Computed values

According to DD-RSH-CAM, NaBaHgSb [F-43m] has a calculated band gap of 1.18 eV. According to DFT (LDA), Sr$_{4}$Zn [I4/mmm] ((100) in-plane biaxial strain of +2.4%) has a calculated band gap of 0.00 eV. At the B1WC level, AcCd$_{2}$BiO$_{6}$ [R3] (R3-type order, 71% pairs of dissimilar atoms) shows a calculated band gap of 2.14 eV. At the vdW-DF-cx level, Ru$_{2}$CuAl$_{6}$ [C2/m] (uniaxially strained by +2.4% along [100], zero transverse strain) shows a calculated band gap of 0.00 eV. According to DFT (LDA), Ba$_{6}$Mo$_{2}$N$_{6}$O [R-3] has a calculated band gap of 0.56 eV. According to TPSSh, LiAgHgSnS$_{3}$Te [Cm] has a calculated band gap of 0.72 eV. At the hybrid DFT (HSE06) level, Mg$_{3}$GaN$_{3}$ [P6$_{3}$/mmc] shows a calculated band gap of 1.22 eV. At the DFT (LDA) level, Mn$_{2}$FeSn$_{3}$ [Cmmm] shows a calculated band gap of 0.00 eV. According to MS1, MAX-phase Ti$_{2}$GaN (+0.8% axial strain in the [1-100] direction) has a calculated band gap of 0.00 eV. According to HSE06+D3(BJ), C$_{5}$H$_{5}$NO$_{3}$ [Pnma] (at p = 2 GPa) has a calculated band gap of 4.88 eV. At the BEEF-vdW level, Al$_{7}$P$_{6}$Sb [Cm] (+1.5% axial strain in the [010] direction) shows a calculated band gap of 0.89 eV. According to mBEEF, Mg2TaN3 [C2/c] has a calculated band gap of 1.96 eV.